First-principles data

- ZrV4N5 (space group Immm): r2SCAN lattice constant a 2.990 Å, b-axis length 4.220 Å, unit-cell edge length c 14.97 Å, density ρ 6.416 g/cm3, ⟨d_NN⟩ 2.042 Å, shortest N nearest-neighbour distance 2.018 Å
- Ni2InBi (space group Pmn21), +3% biaxial strain in the (010) plane: PBE longest In–X distance (X = first-shell neighbor) 2.881 Å, ε_⊥ (normal to the (010) plane) -4.218 %